IrYBa₃O₆ in R3̄c, rhombohedral, 600 K
functional: r2SCAN meta-GGA
cutoff frequency for 50% of the phonon heat transport: 61 cm-1
cutoff frequency for 90% of the phonon heat transport: 159 cm-1

IrFeLaO₆ in P312, trigonal
functional: HSE06 hybrid DFT
electronic contribution to the dielectric constant: 6.21
RI: 2.49
refractive index anisotropy (Δn): 0.409
sub-bandgap reflectance: 0.182
electronic polarizability α_e: 18.2 Å³ per formula unit

beta-gallium oxyhydroxide in Pmn2₁, orthorhombic, 600 K
functional: r2SCAN meta-GGA
κ_lat: 5.8 W/(m K)
κ_L (isotopically pure): 5.8 W/(m K)
lattice thermal conductivity at a crystallite size of 100 nm: 4.7 W/(m K)
lattice thermal diffusivity: 1.4 mm²/s
volumetric heat capacity at constant volume: 4.12 MJ/(m³ K)
anharmonic phonon linewidth as a percentage of phonon frequency (weighted by heat capacity): 3.9

RuHfSb in F4̄3m, cubic
functional: r2SCAN meta-GGA
T_c using a Morel–Anderson pseudopotential μ* of 0.10: 5.4 K
T_c using a Morel–Anderson pseudopotential μ* of 0.16: 2.8 K